With PBEsol ΔSCF on r2SCAN+rVV10 geometries, we obtain for a Ru atom (bonded to 5 C, and to 4 Ru of the surface) of intact adsorbed (benzene)(1,3-cyclohexadiene)ruthenium on bare Ru(0001) (coverage 0.99 per nm²) (remark: its lab check passed, but had no case like this; partly dissociated, with a bond stretched by over 18%; less sure for a transition metal in a compound) a core-level Ru 3d5/2 binding energy (from the Fermi level, calibrated to one measured line) of 279.76 eV and a core-level Ru 3d5/2 binding-energy shift (relative to the substrate's own line) of -0.23 eV.
With optB88-vdW//rev-vdW-DF2, we obtain for SiH3Cl* → SiH2Cl* + H* over Si-terminated TaSi2(10-12) in the presence of 3.9 N(CH3)2 per nm² (periodic surface cell of 1.53 square nanometres) (remark: the same calculation in rev-vdW-DF2 missed its lab check on clean surfaces' barriers; a pose with a barely broken bond is lower; an adsorbed state may be short-lived; the saddle has no imaginary mode on a rigid slab; the layer rearranges into a higher form than its reference, and a lower one may exist) an activation barrier from the adsorbed reactant of 0.32 eV.
Calculations on the AbC CbA-stacked SnSSe/PtSe2 heterobilayer with SnSSe on top, ordered Se-Sn-S from the bottom (registry given bottom first, anions in caps, strained to a shared lattice constant a) with HSE06-D3(BJ) on r2SCAN+rVV10 geometries (remark: not checked against measurements; sensitive to the layer spacing, which this method didn't relax) yield an energy relative to AbC AcB stacking of 132.50 meV per unit cell.
With rev-vdW-DF2, we obtain for an antiparallel bilayer of MgBr2 on SnSe2 in AbC AcB stacking (sites lettered from the bottom, anions in capitals, strained to a common lattice) (remark: not checked against measurements) an electrostatic potential step (vacuum above minus below) of 151.1 mV, an interlayer shear mode of rigid layers of 14.1 cm-1 and an interlayer breathing mode of rigid layers of 28.7 cm-1.